With r2SCAN meta-GGA, we obtain for MoNbO₂ (P2₁, No. 4) a heat of formation of -2.0 eV atom⁻¹.